First-principles data

Formula, System, Theory, Remark, Result
"hydroxylated monoclinic HfO2(-111), with 2.3 terminal OH and 2.3 bridging OH per nm²", "reaction Ru(tmm)(CO)3 → Ru(tmm)(CO)2* + CO (Ru(tmm)(CO)3 = tricarbonyl(trimethylenemethane)ruthenium) at a full inhibitor layer of (dimethylamino)trimethylsilane (bound by SiMe3(NMe2) + H* → SiC3H9* + C2H7N; 3.1 per nm²), less one molecule per cell,, 1.31 nm² cell, gas at 10 Pa", transition-state theory on rev-vdW-DF2//r2SCAN+rVV10, not checked against measurements; the reference layer relaxed to a lower form; with estimated vibrations, "log10 of the surface reaction rate constant relative to the adsorbed state, k in s⁻¹, T = 250 °C -9.3"
"TiN(111), with a full layer of F in the places of the next N", "reaction MoOCl4 → MoCl4* + O* (in which further bonds part too), 0.93 nm² cell", optB88-vdW//r2SCAN+rVV10, not checked against measurements; other bonds change too; the path was followed in a higher electronic state, "E(adsorbed products) − E(separated reactants), with the surface annealed -2.13 eV"
bare W(110), "tris(acetylacetonato)ruthenium adsorbed, 1.48 nm² cell", r2SCAN+rVV10, crowded by its periodic images; the adsorbed molecule has a nearly broken bond, "adsorption-induced dipole moment per cell, positive if its positive end points away from the surface 1.52 e Å; work function change upon adsorption -1.84 eV; zero-point correction to the adsorption energy, ΔE_ZPE -0.20 eV; harmonic adsorption entropy at 250 °C and 1 bar -329 J/(mol K)"
bare Mo(110) slab, "MoCl5 adsorbed on a full inhibitor layer of (dimethylamino)dimethyl(3,3,3-trifluoropropyl)silane (bound by SiMe2(C2H4CF3)(NMe2) → SiC7H15NF3* + ½ H2; 2.0 per nm²), 1.54 nm² supercell, gas pressure 10 Pa", transition-state theory on optB88-vdW//r2SCAN+rVV10, "not checked against measurements; the adsorbed precursor is ionized, so this holds only at about one per cell; with estimated vibrations", "log10 θ_eq of the intact molecule at 400 °C, neglecting reactions 0.0"
a-SiO2 slab with 4.1 surface OH per nm², "bis(cyclopentadienyl)nickel adsorbed on a full inhibitor layer of (dimethylamino)trimethylsilane (bound by SiMe3(NMe2) + H* → SiC3H9* + C2H7N; 2.8 per nm²), less one molecule per cell,, supercell area of 1.45 nm²", transition-state theory on HSE06-D3(BJ)//r2SCAN+rVV10, not checked against measurements; one patch of a glass that a learned potential made; the slab has a lower form; with estimated vibrations, "Arrhenius E_des for intact molecular desorption at 250 °C 0.65 eV; log10[k_des,mol (s⁻¹)] at 150 °C 8.5; log10[k_des,mol (s⁻¹)] at 250 °C 10.0; log10[k_des,mol (s⁻¹)] at 350 °C 11.0"
bare Ru(0001) slab, "reaction [C5H14NSi]* + HfCpCl3 → Cl* + [C5H14NSi]Hf(C5H5)Cl2* (HfCpCl3 = trichloro(cyclopentadienyl)hafnium) at a full inhibitor layer of (dimethylamino)trimethylsilane (bound by SiMe3(NMe2) → SiC5H14N* + ½ H2; 1.9 per nm²), 1.57 nm² supercell, gas pressure 10 Pa", transition-state theory on optB88-vdW//r2SCAN+rVV10, not checked against measurements; an unconfirmed saddle; with estimated vibrations, "log10 of the surface reaction rate constant relative to the adsorbed state, k in s⁻¹, T = 250 °C 0.5"
bare Cu(111), "reaction [C6H6N]* + Ta(NMe2)5 → NMe2* + [C6H6N]Ta(NMe2)4 (Ta(NMe2)5 = pentakis(dimethylamido)tantalum) at a full inhibitor layer of aniline (bound by aniline → C6H6N* + ½ H2; 5.4 per nm²), less one molecule per cell,, 1.48 nm² cell", rev-vdW-DF2//r2SCAN+rVV10, "not checked against measurements; a surface atom is drawn up, over an unknown barrier", "overall reaction energy, separated reactants to separated products 1.63 eV"
a-Al2O3 slab with 7.2 surface OH per nm², "reaction MoCl5 → MoCl4* + Cl* at a full inhibitor layer of phenylphosphonic acid (bound by PhPO3H2 + OH* → PC6H6O3* + H2O; 3.6 per nm²), 1.11 nm² supercell, gas pressure 10 Pa", transition-state theory on optB88-vdW//r2SCAN+rVV10, "not checked against measurements; a higher saddle may lie on the way; an unconfirmed saddle; one patch of a glass that a learned potential made; the product can fall back, so it assumes a further step that takes 1 s; the slab has a lower form; with estimated vibrations", "log₁₀ of the net reaction rate per surface site (s⁻¹) at 250 °C, side reactions ignored -23.1; log₁₀ of the net reaction rate per surface site (s⁻¹) at 400 °C, side reactions ignored -21.0; log₁₀ of the net reaction rate per surface site (s⁻¹) at 550 °C, side reactions ignored -19.7"
amorphous MoO3 with 4.1 OH/nm² (model of the native oxide on Mo), "reaction O-H* + MoO2Cl2 → O-MoO2Cl* + HCl at a full inhibitor layer of ethanol (bound by EtOH + OH* → C2H5O* + H2O; 3.4 per nm²), supercell area of 1.46 nm²", ωB97M-V//r2SCAN+rVV10, "not checked against measurements; from a constrained structure, not a true saddle; one patch of a glass that a learned potential made", "apparent barrier (transition state vs. separated reactants) 0.37 eV; energy barrier with respect to the adsorbed state 1.11 eV; shift of the transition-state energy by the inhibitor, inhibited less uninhibited surface, each at its best site 0.05 eV"